{"formula": "trigonal V3ZrS5Te3", "sg": "#156", "case": "on the lattice of Hf3ZrS5Te3", "xc": "rVV10", "lowest q = 0 optical phonon frequency ν_opt (minus sign if imaginary) [cm-1]": -164.9}
{"formula": "tetragonal ScAg2Ga2", "sg": "#139", "xc": "HSE12s", "lowest q = 0 optical phonon frequency ν_opt (minus sign if imaginary) [cm-1]": 77.16}
{"formula": "rhombohedral ordered GeS0.25Se0.25Te0.5", "sg": "#160", "case": "-0.5% biaxial strain in the (0001) plane", "xc": "PET-OMat-S (machine-learned potential)", "lowest q = 0 optical phonon frequency ν_opt (minus sign if imaginary) [cm-1]": 40.81}
{"formula": "tetragonal Ag9Cu", "sg": "#123", "xc": "PBEsol", "lowest q = 0 optical phonon frequency ν_opt (minus sign if imaginary) [cm-1]": 35.88}
{"formula": "matlockite-type BaFCl", "case": "+2.4% shear strain between [001] and [110]", "xc": "r2SCAN", "lowest q = 0 optical phonon frequency ν_opt (minus sign if imaginary) [cm-1]": 81.82, "average electronic part of the relative permittivity": 2.815, "zero-frequency electronic refractive index (directional average)": 1.678, "experiment": "unstrained BaFCl (tetragonal, P4/nmm): refractive index 1.64 (at 589 nm, single index listed)"}
{"formula": "rhombohedral Zn3Sn", "sg": "#166", "xc": "PET-OMat-S (machine-learned potential)", "lowest q = 0 optical phonon frequency ν_opt (minus sign if imaginary) [cm-1]": 42.38}
{"formula": "cubic ZrRu2Si", "sg": "#225", "xc": "r2SCAN", "lowest q = 0 optical phonon frequency ν_opt (minus sign if imaginary) [cm-1]": 218.5, "orientation-averaged phonon thermal conductivity at room temperature [W/m·K]": 15.93, "lattice thermal conductivity (κ_xx + κ_yy + κ_zz)/3 at room temperature with one isotope per element [W/m·K]": 18.04}
{"formula": "trigonal Ca2MgO3", "sg": "#164", "xc": "r2SCAN", "lowest q = 0 optical phonon frequency ν_opt (minus sign if imaginary) [cm-1]": 166.3, "average electronic part of the relative permittivity": 3.453, "zero-frequency electronic refractive index (directional average)": 1.858, "optical birefringence (extraordinary minus ordinary)": -0.001}
{"formula": "orthorhombic Ca2RhNiZn", "sg": "#44", "xc": "r2SCAN", "lowest q = 0 optical phonon frequency ν_opt (minus sign if imaginary) [cm-1]": 113.2}
{"formula": "SrPbHf2O6", "sg": "Imm2", "case": "+1% uniaxial strain along [001]", "xc": "PBEsol", "lowest q = 0 optical phonon frequency ν_opt (minus sign if imaginary) [cm-1]": 40.63, "average electronic part of the relative permittivity": 5.418, "zero-frequency electronic refractive index (directional average)": 2.328}
{"formula": "trigonal KNaTiF6", "sg": "#149", "xc": "r2SCAN", "lowest q = 0 optical phonon frequency ν_opt (minus sign if imaginary) [cm-1]": 53.85, "average electronic part of the relative permittivity": 1.966, "zero-frequency electronic refractive index (directional average)": 1.402, "optical birefringence (extraordinary minus ordinary)": -0.019}
{"formula": "tetragonal ordered Zr0.5Ti0.5PdCuIn", "sg": "#115", "xc": "PBEsol", "lowest q = 0 optical phonon frequency ν_opt (minus sign if imaginary) [cm-1]": 27.77}